First-principles data

With r2SCAN+D3(BJ), we obtain for orthorhombic K<sub>3</sub>H<sub>2</sub>F in Immm (at 3 GPa) a volume of 18.3 A^3/atom. Calculations on La3Y3Zn3Mg2Al in Imm2 with r2SCAN+SOC yield a volume of 26.4 A^3/atom. Calculations on chalcopyrite CdSiAs2 in I-42d (-1% biaxial strain in the (100) plane) with DFT-PBEsol yield a volume of 23.4 A^3/atom. With DFT-PBEsol, we obtain for orthorhombic InAl<sub>2</sub>P<sub>3</sub> in Imm2 (at 4 GPa) a volume of 21.0 A^3/atom.